Calculations on an extra Mn atom in hydrogenated amorphous silicon nitride (SiN:H) with 20% H (mean over cells' lowest sites) with HSE06 on r2SCAN geometries (remark: not checked against measurements; the glass is a bond-switching model; the guest binds to a flaw of the glass in some cells) yield a transition level (2+/0) above Ev of 2.20 eV.